Calculated properties

| Crystal | Space group | Case | Method | Remark | Total magnetization of the cell [μB] | Maximum local spin moment [μB] |
|---|---|---|---|---|---|---|
| MnSe (manganese monoselenide) | R-3m | Al substituting for Mn (Al_Mn), substituted fraction x = 1/14 | LDA | - | 4 | 4.210 |
| Ga3InSe4 | P3m1 | P substituting for Se (P_Se) (site 4 of 4), substituted fraction x = 1/16 | LDA | doubtful | 0.000 | 0.000 |
| AlGaN3Y | Cm | Zr substituting for Y (Zr_Y) (site 1 of 2), dopant: Zr, 16.7% | PBE | doubtful | 0.327 | 0.116 |
| Al2SSe | P-6m2 | neutral Al-on-Se antisite (Al_Se), calculated in a cell of 32 atoms | LDA | doubtful: the moment doesn't fit the electron count, so bands are partly filled on this k-mesh | 0.757 | 0.039 |
| InAlP2 | P3m1 | Pb substituting for Al, 1 in 9 | PBE | doubtful | 0.498 | 0.049 |
| CdLi2Mn3O8 | R-3m | neutral vacancy on the Mn sublattice (V_Mn), calculated in a cell of 28 atoms | LDA+U | doubtful: the moment doesn't fit the electron count, so bands are partly filled on this k-mesh | 13.83 | 3.133 |
| AlAs2In | P1 | neutral vacancy on the As sublattice (V_As) (site 1 of 6), calculated in a cell of 24 atoms | HSE06 | doubtful | 0.500 | 0.049 |
| ReSTe | I-4m2 | neutral vacancy on the S sublattice (V_S), calculated in a cell of 24 atoms | PBE | doubtful | 0.308 | 0.250 |